Simulation summary

Q: What does PBE+D3(BJ) give for the neutral O_i defect in trigonal Te [P3_221] (27 atoms per supercell, pure elements as reference) (remark: doubtful)?
A: The E_form is -0.66 eV.

Q: What does PBE give for the neutral V_Te defect in ordered Zn0.5Hg0.5S0.5Te0.5 [P3m1] (36 atoms per supercell, pure elements as reference)?
A: The E_form is 1.49 eV.

Task: estimate the MS2 result for the neutral Mg_Y defect in C14 Mg2Y [P6_3/mmc] (36-atom supercell, Y-rich conditions) (remark: doubtful: it includes the strain energy of another functional's geometry).
Answer: E_form 0.28 eV

Task: estimate the r2SCAN result for the neutral Ag_Cu defect in AgCuIn4 [I422] (24 atoms per supercell, pure elements as reference).
Answer: E_form -0.16 eV

Q: What does AM05 give for the neutral V_Pd defect in LaPd3Se4 [Pm-3n] (32 atoms per supercell, pure elements as reference) (remark: doubtful: it includes the strain energy of another functional's geometry)?
A: The E_form is 0.56 eV.

Q: What does PET-OMAD-S (machine-learned potential) give for the neutral S_i defect in PbS2 [I4/mcm] (24-atom supercell, S-rich conditions)?
A: The E_form is 1.30 eV.

Q: What does LDA give for the neutral Cd_Te defect in ordered CdS0.5Se0.25Te0.25 [Pm] (32 atoms per supercell, pure elements as reference) (remark: doubtful: it includes the strain energy of another functional's geometry)?
A: The E_form is 2.58 eV.

Q: What does SevenNet-l3i5 (machine-learned potential) give for a neutral Ca vacancy in CaPd3O4 [Pm-3n] (32-atom cell, from the pure elements)?
A: The E_form is 6.16 eV.

Q: What does r2SCAN+D3(BJ) give for the neutral B_i defect in ThRu2B2 [Fddd] (30 atoms per supercell, pure elements as reference) (remark: doubtful: it includes the strain energy of another functional's geometry)?
A: The E_form is 1.47 eV.

Task: estimate the PBEsol result for the neutral V_N defect in B2NP [R3m] (28 atoms per supercell, pure elements as reference) (remark: doubtful: it includes the strain energy of another functional's geometry).
Answer: E_form 1.90 eV

Task: estimate the PET-OMat-S (machine-learned potential) result for the neutral H_i defect in Ge2SiC [Pmn2_1] (32 atoms per supercell, pure elements as reference).
Answer: E_form 0.11 eV

Q: What does PBE give for the neutral v_Pt defect (next to 2 Pt, 5 Si and 3 V) in VPt2Si3 [Pmc2_1] (24 atoms per supercell, pure elements as reference) (remark: doubtful: it includes the strain energy of another functional's geometry)?
A: The E_form is 2.38 eV.

Q: What does LDA give for the neutral O_i defect in ZrAs [Fm-3m] (32-atom supercell, Zr-rich conditions) (remark: doubtful: it includes the strain energy of another functional's geometry)?
A: The E_form is -2.67 eV.

Task: estimate the PET-OMat-S (machine-learned potential) result for the neutral V_Zr defect in Hf2Zr2CN3 [R-3m] (32 atoms per supercell, pure elements as reference).
Answer: E_form 2.93 eV

Q: What does LDA give for the neutral V_Sc defect (site 3 of 3) in MgSc7 [P-6m2] (24-atom supercell, Sc-rich conditions)?
A: The E_form is 1.93 eV.

Q: What does PET-OMat-S (machine-learned potential) give for the neutral Mo_Se defect (site 2 of 7) in ordered W0.5Mo0.5Se1.75Te0.25 [Pm] (24 atoms per supercell, pure elements as reference) (remark: doubtful: it includes the strain energy of another functional's geometry)?
A: The E_form is 4.71 eV.

Task: estimate the r2SCAN result for the neutral V_O defect (3-fold site) in alpha-MgSO4 (36 atoms per supercell, pure elements as reference).
Answer: E_form 3.77 eV

Q: What does PBEsol give for the neutral Li_i defect in ordered Sn0.25Ge0.75 [P-4m2] (32-atom supercell, Sn-rich conditions) (remark: doubtful: it includes the strain energy of another functional's geometry)?
A: The E_form is -0.32 eV.

Task: estimate the revPBE+D3(BJ) result for the neutral V_Bi defect (site 2 of 6) in Bi3Te2Se [P3m1] (36 atoms per supercell, pure elements as reference).
Answer: E_form 1.96 eV

Task: estimate the rev-vdW-DF2 result for the neutral V_Sn defect in SnSc2Te4 [R-3m] (28 atoms per supercell, pure elements as reference).
Answer: E_form 0.57 eV

Task: estimate the MACE-MPA-0 (machine-learned potential) result for a neutral H interstitial in SnSTe [P3m1] (24-atom cell, from the pure elements) (remark: doubtful: it includes the strain energy of another functional's geometry).
Answer: E_form 0.44 eV

Task: estimate the r2SCAN result for the neutral H_i defect in Al3N2P [P3m1] (24 atoms per supercell, pure elements as reference) (remark: doubtful: it includes the strain energy of another functional's geometry).
Answer: E_form 0.28 eV

Q: What does MACE-MPA-0 (machine-learned potential) give for the neutral V_Mg defect in ordered Mg0.5Zn0.5O [P3m1] (36-atom supercell at -4.5% equibiaxial strain parallel to (0001), pure elements as reservoirs)?
A: The E_form is 6.51 eV.

Q: What does r2SCAN give for the neutral As_Sb defect (site 3 of 3) in ordered AlAs0.5Sb0.5 [P3m1] (48 atoms per supercell, pure elements as reference)?
A: The E_form is -0.77 eV.